Relaxed structures from a DFT study of KTaO3 (Pm-3m); cubic perovskite structure, in tension along [110]

They can include metastable forms, forms that only their symmetry keeps from distorting, and reference structures, such as a clean host or a free molecule. Many lattices were held, and may come from another functional.

The crystal (KTaO3), relaxed in r2SCAN with its tensile strain held at 1% and its other strains free:
{"group": "Cmmm", "cell": {"a": 5.62, "b": 5.7, "c": 3.986}, "sites": [["K", "2a", 0, 0, 0], ["O", "2b", 0, 0.5, 0], ["O", "4f", 0.25, 0.25, 0.5], ["Ta", "2c", 0, 0.5, 0.5]]}

The crystal (KTaO3), relaxed in r2SCAN with its tensile strain held at 2.5% and its other strains free:
{"group": "Cmmm", "cell": {"a": 5.587, "b": 5.784, "c": 3.98}, "sites": [["K", "2a", 0, 0, 0], ["O", "2b", 0, 0.5, 0], ["O", "4f", 0.25, 0.25, 0.5], ["Ta", "2c", 0, 0.5, 0.5]]}

The crystal (KTaO3), relaxed in r2SCAN with its tensile strain held at 5% and its other strains free:
{"group": "Cmmm", "cell": {"a": 5.537, "b": 5.926, "c": 3.97}, "sites": [["K", "2a", 0, 0, 0], ["O", "2b", 0, 0.5, 0], ["O", "4f", 0.25, 0.25, 0.5], ["Ta", "2c", 0, 0.5, 0.5]]}

The crystal (KTaO3), relaxed in r2SCAN with its tensile strain held at 7.5% and its other strains free:
{"group": "Cmmm", "cell": {"a": 5.493, "b": 6.067, "c": 3.96}, "sites": [["K", "2a", 0, 0, 0], ["O", "2b", 0, 0.5, 0], ["O", "4f", 0.25, 0.25, 0.5], ["Ta", "2c", 0, 0.5, 0.5]]}

The crystal (KTaO3), relaxed in r2SCAN with its tensile strain held at 10% and its other strains free:
{"group": "Cmmm", "cell": {"a": 5.457, "b": 6.208, "c": 3.951}, "sites": [["K", "2a", 0, 0, 0], ["O", "2b", 0, 0.5, 0], ["O", "4f", 0.25, 0.25, 0.5], ["Ta", "2c", 0, 0.5, 0.5]]}

The crystal (KTaO3), relaxed in r2SCAN with its tensile strain held at 12.5% and its other strains free:
{"group": "Cmmm", "cell": {"a": 5.427, "b": 6.349, "c": 3.941}, "sites": [["K", "2a", 0, 0, 0], ["O", "2b", 0, 0.5, 0], ["O", "4f", 0.25, 0.25, 0.5], ["Ta", "2c", 0, 0.5, 0.5]]}

The crystal (KTaO3), relaxed in r2SCAN with its tensile strain held at 15% and its other strains free:
{"group": "Cmmm", "cell": {"a": 5.403, "b": 6.49, "c": 3.932}, "sites": [["K", "2a", 0, 0, 0], ["O", "2b", 0, 0.5, 0], ["O", "4f", 0.25, 0.25, 0.5], ["Ta", "2c", 0, 0.5, 0.5]]}

The crystal (KTaO3), relaxed in r2SCAN with its tensile strain held at 17.5% and its other strains free:
{"group": "Cmmm", "cell": {"a": 5.386, "b": 6.631, "c": 3.923}, "sites": [["K", "2a", 0, 0, 0], ["O", "2b", 0, 0.5, 0], ["O", "4f", 0.25, 0.25, 0.5], ["Ta", "2c", 0, 0.5, 0.5]]}

The crystal (KTaO3), relaxed in r2SCAN with its tensile strain held at 20% and its other strains free:
{"group": "Cmmm", "cell": {"a": 5.374, "b": 6.772, "c": 3.915}, "sites": [["K", "2a", 0, 0, 0], ["O", "2b", 0, 0.5, 0], ["O", "4f", 0.25, 0.25, 0.5], ["Ta", "2c", 0, 0.5, 0.5]]}

The crystal (KTaO3), relaxed in r2SCAN with its tensile strain held at 22.5% and its other strains free:
{"group": "Cmmm", "cell": {"a": 5.368, "b": 6.913, "c": 3.907}, "sites": [["K", "2a", 0, 0, 0], ["O", "2b", 0, 0.5, 0], ["O", "4f", 0.25, 0.25, 0.5], ["Ta", "2c", 0, 0.5, 0.5]]}

The crystal (KTaO3), relaxed in r2SCAN with its tensile strain held at 25% and its other strains free:
{"group": "Cmmm", "cell": {"a": 5.366, "b": 7.054, "c": 3.9}, "sites": [["K", "2a", 0, 0, 0], ["O", "2b", 0, 0.5, 0], ["O", "4f", 0.25, 0.25, 0.5], ["Ta", "2c", 0, 0.5, 0.5]]}

The crystal (KTaO3), relaxed in r2SCAN with its tensile strain held at 27.5% and its other strains free:
{"group": "Cmmm", "cell": {"a": 5.368, "b": 7.195, "c": 3.893}, "sites": [["K", "2a", 0, 0, 0], ["O", "2b", 0, 0.5, 0], ["O", "4f", 0.25, 0.25, 0.5], ["Ta", "2c", 0, 0.5, 0.5]]}

The crystal (KTaO3), relaxed in r2SCAN with its tensile strain held at 30% and its other strains free:
{"group": "Cmmm", "cell": {"a": 5.373, "b": 7.336, "c": 3.888}, "sites": [["K", "2a", 0, 0, 0], ["O", "2b", 0, 0.5, 0], ["O", "4f", 0.25, 0.25, 0.5], ["Ta", "2c", 0, 0.5, 0.5]]}

The crystal (KTaO3), relaxed in r2SCAN with its tensile strain held at 32.5% and its other strains free:
{"group": "Cmmm", "cell": {"a": 5.381, "b": 7.477, "c": 3.882}, "sites": [["K", "2a", 0, 0, 0], ["O", "2b", 0, 0.5, 0], ["O", "4f", 0.25, 0.25, 0.5], ["Ta", "2c", 0, 0.5, 0.5]]}

The crystal (KTaO3), relaxed in r2SCAN with its tensile strain held at 35% and its other strains free:
{"group": "Cmmm", "cell": {"a": 5.384, "b": 7.619, "c": 3.879}, "sites": [["K", "2a", 0, 0, 0], ["O", "2b", 0, 0.5, 0], ["O", "4f", 0.25, 0.25, 0.5], ["Ta", "2c", 0, 0.5, 0.5]]}

The crystal (KTaO3), relaxed in r2SCAN with its tensile strain held at 40% and its other strains free:
{"group": "Cmmm", "cell": {"a": 5.391, "b": 7.901, "c": 3.873}, "sites": [["K", "2a", 0, 0, 0], ["O", "2b", 0, 0.5, 0], ["O", "4f", 0.25, 0.25, 0.5], ["Ta", "2c", 0, 0.5, 0.5]]}

The crystal (KTaO3), relaxed in r2SCAN with its tensile strain held at 42.5% and its other strains free:
{"group": "Cmmm", "cell": {"a": 5.383, "b": 8.042, "c": 3.869}, "sites": [["K", "2a", 0, 0, 0], ["O", "2b", 0, 0.5, 0], ["O", "4f", 0.25, 0.25, 0.5], ["Ta", "2c", 0, 0.5, 0.5]]}

The crystal (KTaO3), relaxed in r2SCAN with its tensile strain held at 45% and its other strains free:
{"group": "Cmmm", "cell": {"a": 5.37, "b": 8.183, "c": 3.871}, "sites": [["K", "2a", 0, 0, 0], ["O", "2b", 0, 0.5, 0], ["O", "4f", 0.25, 0.25, 0.5], ["Ta", "2c", 0, 0.5, 0.5]]}

The crystal (KTaO3), relaxed in r2SCAN with its tensile strain held at 37.5% and its other strains free:
{"group": "Cmmm", "cell": {"a": 5.384, "b": 7.76, "c": 3.875}, "sites": [["K", "2a", 0, 0, 0], ["O", "2b", 0, 0.5, 0], ["O", "4f", 0.25, 0.25, 0.5], ["Ta", "2c", 0, 0.5, 0.5]]}

The crystal (KTaO3), relaxed in PBEsol with its tensile strain held at 1% and its other strains free:
{"group": "Cmmm", "cell": {"a": 5.614, "b": 5.694, "c": 3.983}, "sites": [["K", "2a", 0, 0, 0], ["O", "2b", 0, 0.5, 0], ["O", "4f", 0.25, 0.25, 0.5], ["Ta", "2c", 0, 0.5, 0.5]]}

The crystal (KTaO3), relaxed in PBEsol with its tensile strain held at 2.5% and its other strains free:
{"group": "Cmmm", "cell": {"a": 5.579, "b": 5.779, "c": 3.977}, "sites": [["K", "2a", 0, 0, 0], ["O", "2b", 0, 0.5, 0], ["O", "4f", 0.25, 0.25, 0.5], ["Ta", "2c", 0, 0.5, 0.5]]}

The crystal (KTaO3), relaxed in PBEsol with its tensile strain held at 5% and its other strains free:
{"group": "Cmmm", "cell": {"a": 5.525, "b": 5.92, "c": 3.969}, "sites": [["K", "2a", 0, 0, 0], ["O", "2b", 0, 0.5, 0], ["O", "4f", 0.25, 0.25, 0.5], ["Ta", "2c", 0, 0.5, 0.5]]}

The crystal (KTaO3), relaxed in PBEsol with its tensile strain held at 7.5% and its other strains free:
{"group": "Cmmm", "cell": {"a": 5.479, "b": 6.061, "c": 3.959}, "sites": [["K", "2a", 0, 0, 0], ["O", "2b", 0, 0.5, 0], ["O", "4f", 0.25, 0.25, 0.5], ["Ta", "2c", 0, 0.5, 0.5]]}

The crystal (KTaO3), relaxed in PBEsol with its tensile strain held at 10% and its other strains free:
{"group": "Cmmm", "cell": {"a": 5.439, "b": 6.202, "c": 3.951}, "sites": [["K", "2a", 0, 0, 0], ["O", "2b", 0, 0.5, 0], ["O", "4f", 0.25, 0.25, 0.5], ["Ta", "2c", 0, 0.5, 0.5]]}

The crystal (KTaO3), relaxed in PBEsol with its tensile strain held at 12.5% and its other strains free:
{"group": "Cmmm", "cell": {"a": 5.406, "b": 6.343, "c": 3.942}, "sites": [["K", "2a", 0, 0, 0], ["O", "2b", 0, 0.5, 0], ["O", "4f", 0.25, 0.25, 0.5], ["Ta", "2c", 0, 0.5, 0.5]]}

The crystal (KTaO3), relaxed in PBEsol with its tensile strain held at 15% and its other strains free:
{"group": "Cmmm", "cell": {"a": 5.379, "b": 6.484, "c": 3.933}, "sites": [["K", "2a", 0, 0, 0], ["O", "2b", 0, 0.5, 0], ["O", "4f", 0.25, 0.25, 0.5], ["Ta", "2c", 0, 0.5, 0.5]]}

The crystal (KTaO3), relaxed in PBEsol with its tensile strain held at 17.5% and its other strains free:
{"group": "Cmmm", "cell": {"a": 5.36, "b": 6.624, "c": 3.925}, "sites": [["K", "2a", 0, 0, 0], ["O", "2b", 0, 0.5, 0], ["O", "4f", 0.25, 0.25, 0.5], ["Ta", "2c", 0, 0.5, 0.5]]}

The crystal (KTaO3), relaxed in PBEsol with its tensile strain held at 20% and its other strains free:
{"group": "Cmmm", "cell": {"a": 5.346, "b": 6.765, "c": 3.918}, "sites": [["K", "2b", 0, 0.5, 0], ["O", "2a", 0, 0, 0], ["O", "4f", 0.25, 0.25, 0.5], ["Ta", "2d", 0, 0, 0.5]]}

The crystal (KTaO3), relaxed in PBEsol with its tensile strain held at 22.5% and its other strains free:
{"group": "Cmmm", "cell": {"a": 5.336, "b": 6.906, "c": 3.91}, "sites": [["K", "2b", 0, 0.5, 0], ["O", "2a", 0, 0, 0], ["O", "4f", 0.25, 0.25, 0.5], ["Ta", "2d", 0, 0, 0.5]]}

The crystal (KTaO3), relaxed in PBEsol with its tensile strain held at 25% and its other strains free:
{"group": "Cmmm", "cell": {"a": 5.332, "b": 7.047, "c": 3.904}, "sites": [["K", "2b", 0, 0.5, 0], ["O", "2a", 0, 0, 0], ["O", "4f", 0.25, 0.25, 0.5], ["Ta", "2d", 0, 0, 0.5]]}

The crystal (KTaO3), relaxed in PBEsol with its tensile strain held at 27.5% and its other strains free:
{"group": "Cmmm", "cell": {"a": 5.331, "b": 7.188, "c": 3.897}, "sites": [["K", "2b", 0, 0.5, 0], ["O", "2a", 0, 0, 0], ["O", "4f", 0.25, 0.25, 0.5], ["Ta", "2d", 0, 0, 0.5]]}

The crystal (KTaO3), relaxed in PBEsol with its tensile strain held at 30% and its other strains free:
{"group": "Cmmm", "cell": {"a": 5.33, "b": 7.329, "c": 3.893}, "sites": [["K", "2b", 0, 0.5, 0], ["O", "2a", 0, 0, 0], ["O", "4f", 0.25, 0.25, 0.5], ["Ta", "2d", 0, 0, 0.5]]}

The crystal (KTaO3), relaxed in PBEsol with its tensile strain held at 32.5% and its other strains free:
{"group": "Cmmm", "cell": {"a": 5.33, "b": 7.47, "c": 3.887}, "sites": [["K", "2b", 0, 0.5, 0], ["O", "2a", 0, 0, 0], ["O", "4f", 0.25, 0.25, 0.5], ["Ta", "2d", 0, 0, 0.5]]}

The crystal (KTaO3), relaxed in PBEsol with its tensile strain held at 35% and its other strains free:
{"group": "Cmmm", "cell": {"a": 5.325, "b": 7.611, "c": 3.885}, "sites": [["K", "2b", 0, 0.5, 0], ["O", "2a", 0, 0, 0], ["O", "4f", 0.25, 0.25, 0.5], ["Ta", "2d", 0, 0, 0.5]]}

The crystal (KTaO3), relaxed in PBEsol with its tensile strain held at 40% and its other strains free:
{"group": "Cmmm", "cell": {"a": 5.305, "b": 7.893, "c": 3.881}, "sites": [["K", "2b", 0, 0.5, 0], ["O", "2a", 0, 0, 0], ["O", "4f", 0.25, 0.25, 0.5], ["Ta", "2d", 0, 0, 0.5]]}

The crystal (KTaO3), relaxed in PBEsol with its tensile strain held at 42.5% and its other strains free:
{"group": "Cmmm", "cell": {"a": 5.288, "b": 8.034, "c": 3.877}, "sites": [["K", "2b", 0, 0.5, 0], ["O", "2a", 0, 0, 0], ["O", "4f", 0.25, 0.25, 0.5], ["Ta", "2d", 0, 0, 0.5]]}

The crystal (KTaO3), relaxed in PBEsol with its tensile strain held at 45% and its other strains free:
{"group": "Cmmm", "cell": {"a": 5.268, "b": 8.175, "c": 3.883}, "sites": [["K", "2b", 0, 0.5, 0], ["O", "2a", 0, 0, 0], ["O", "4f", 0.25, 0.25, 0.5], ["Ta", "2d", 0, 0, 0.5]]}

The crystal (KTaO3), relaxed in PBEsol with its tensile strain held at 37.5% and its other strains free:
{"group": "Cmmm", "cell": {"a": 5.31, "b": 7.752, "c": 3.883}, "sites": [["K", "2b", 0, 0.5, 0], ["O", "2a", 0, 0, 0], ["O", "4f", 0.25, 0.25, 0.5], ["Ta", "2d", 0, 0, 0.5]]}

The crystal (KTaO3), relaxed in RPBE with its tensile strain held at 1% and its other strains free:
{"group": "Cmmm", "cell": {"a": 5.714, "b": 5.793, "c": 4.051}, "sites": [["K", "2a", 0, 0, 0], ["O", "2b", 0, 0.5, 0], ["O", "4f", 0.25, 0.25, 0.5], ["Ta", "2c", 0, 0.5, 0.5]]}

The crystal (KTaO3), relaxed in RPBE with its tensile strain held at 2.5% and its other strains free:
{"group": "Cmmm", "cell": {"a": 5.684, "b": 5.879, "c": 4.044}, "sites": [["K", "2a", 0, 0, 0], ["O", "2b", 0, 0.5, 0], ["O", "4f", 0.25, 0.25, 0.5], ["Ta", "2c", 0, 0.5, 0.5]]}

The crystal (KTaO3), relaxed in RPBE with its tensile strain held at 5% and its other strains free:
{"group": "Cmmm", "cell": {"a": 5.639, "b": 6.022, "c": 4.033}, "sites": [["K", "2a", 0, 0, 0], ["O", "2b", 0, 0.5, 0], ["O", "4f", 0.25, 0.25, 0.5], ["Ta", "2c", 0, 0.5, 0.5]]}

The crystal (KTaO3), relaxed in RPBE with its tensile strain held at 7.5% and its other strains free:
{"group": "Cmmm", "cell": {"a": 5.601, "b": 6.165, "c": 4.022}, "sites": [["K", "2a", 0, 0, 0], ["O", "2b", 0, 0.5, 0], ["O", "4f", 0.25, 0.25, 0.5], ["Ta", "2c", 0, 0.5, 0.5]]}

The crystal (KTaO3), relaxed in RPBE with its tensile strain held at 10% and its other strains free:
{"group": "Cmmm", "cell": {"a": 5.569, "b": 6.309, "c": 4.011}, "sites": [["K", "2a", 0, 0, 0], ["O", "2b", 0, 0.5, 0], ["O", "4f", 0.25, 0.25, 0.5], ["Ta", "2c", 0, 0.5, 0.5]]}

The crystal (KTaO3), relaxed in RPBE with its tensile strain held at 12.5% and its other strains free:
{"group": "Cmmm", "cell": {"a": 5.545, "b": 6.452, "c": 4.001}, "sites": [["K", "2a", 0, 0, 0], ["O", "2b", 0, 0.5, 0], ["O", "4f", 0.25, 0.25, 0.5], ["Ta", "2c", 0, 0.5, 0.5]]}

The crystal (KTaO3), relaxed in RPBE with its tensile strain held at 15% and its other strains free:
{"group": "Cmmm", "cell": {"a": 5.527, "b": 6.595, "c": 3.991}, "sites": [["K", "2a", 0, 0, 0], ["O", "2b", 0, 0.5, 0], ["O", "4f", 0.25, 0.25, 0.5], ["Ta", "2c", 0, 0.5, 0.5]]}

The crystal (KTaO3), relaxed in RPBE with its tensile strain held at 17.5% and its other strains free:
{"group": "Cmmm", "cell": {"a": 5.515, "b": 6.739, "c": 3.982}, "sites": [["K", "2a", 0, 0, 0], ["O", "2b", 0, 0.5, 0], ["O", "4f", 0.25, 0.25, 0.5], ["Ta", "2c", 0, 0.5, 0.5]]}

The crystal (KTaO3), relaxed in RPBE with its tensile strain held at 20% and its other strains free:
{"group": "Cmmm", "cell": {"a": 5.509, "b": 6.882, "c": 3.973}, "sites": [["K", "2a", 0, 0, 0], ["O", "2b", 0, 0.5, 0], ["O", "4f", 0.25, 0.25, 0.5], ["Ta", "2c", 0, 0.5, 0.5]]}

The crystal (KTaO3), relaxed in RPBE with its tensile strain held at 22.5% and its other strains free:
{"group": "Cmmm", "cell": {"a": 5.508, "b": 7.026, "c": 3.965}, "sites": [["K", "2a", 0, 0, 0], ["O", "2b", 0, 0.5, 0], ["O", "4f", 0.25, 0.25, 0.5], ["Ta", "2c", 0, 0.5, 0.5]]}

The crystal (KTaO3), relaxed in RPBE with its tensile strain held at 25% and its other strains free:
{"group": "Cmmm", "cell": {"a": 5.512, "b": 7.169, "c": 3.957}, "sites": [["K", "2a", 0, 0, 0], ["O", "2b", 0, 0.5, 0], ["O", "4f", 0.25, 0.25, 0.5], ["Ta", "2c", 0, 0.5, 0.5]]}

The crystal (KTaO3), relaxed in RPBE with its tensile strain held at 27.5% and its other strains free:
{"group": "Cmmm", "cell": {"a": 5.519, "b": 7.312, "c": 3.95}, "sites": [["K", "2a", 0, 0, 0], ["O", "2b", 0, 0.5, 0], ["O", "4f", 0.25, 0.25, 0.5], ["Ta", "2c", 0, 0.5, 0.5]]}

The crystal (KTaO3), relaxed in RPBE with its tensile strain held at 30% and its other strains free:
{"group": "Cmmm", "cell": {"a": 5.53, "b": 7.456, "c": 3.944}, "sites": [["K", "2a", 0, 0, 0], ["O", "2b", 0, 0.5, 0], ["O", "4f", 0.25, 0.25, 0.5], ["Ta", "2c", 0, 0.5, 0.5]]}

The crystal (KTaO3), relaxed in RPBE with its tensile strain held at 32.5% and its other strains free:
{"group": "Cmmm", "cell": {"a": 5.54, "b": 7.599, "c": 3.939}, "sites": [["K", "2a", 0, 0, 0], ["O", "2b", 0, 0.5, 0], ["O", "4f", 0.25, 0.25, 0.5], ["Ta", "2c", 0, 0.5, 0.5]]}

The crystal (KTaO3), relaxed in RPBE with its tensile strain held at 37.5% and its other strains free:
{"group": "Cmmm", "cell": {"a": 5.559, "b": 7.886, "c": 3.931}, "sites": [["K", "2a", 0, 0, 0], ["O", "2b", 0, 0.5, 0], ["O", "4f", 0.25, 0.25, 0.5], ["Ta", "2c", 0, 0.5, 0.5]]}

The crystal (KTaO3), relaxed in RPBE with its tensile strain held at 40% and its other strains free:
{"group": "Cmmm", "cell": {"a": 5.564, "b": 8.029, "c": 3.927}, "sites": [["K", "2a", 0, 0, 0], ["O", "2b", 0, 0.5, 0], ["O", "4f", 0.25, 0.25, 0.5], ["Ta", "2c", 0, 0.5, 0.5]]}

The crystal (KTaO3), relaxed in RPBE with its tensile strain held at 42.5% and its other strains free:
{"group": "Cmmm", "cell": {"a": 5.563, "b": 8.173, "c": 3.925}, "sites": [["K", "2a", 0, 0, 0], ["O", "2b", 0, 0.5, 0], ["O", "4f", 0.25, 0.25, 0.5], ["Ta", "2c", 0, 0.5, 0.5]]}

The crystal (KTaO3), relaxed in RPBE with its tensile strain held at 35% and its other strains free:
{"group": "Cmmm", "cell": {"a": 5.545, "b": 7.742, "c": 3.935}, "sites": [["K", "2a", 0, 0, 0], ["O", "2b", 0, 0.5, 0], ["O", "4f", 0.25, 0.25, 0.5], ["Ta", "2c", 0, 0.5, 0.5]]}
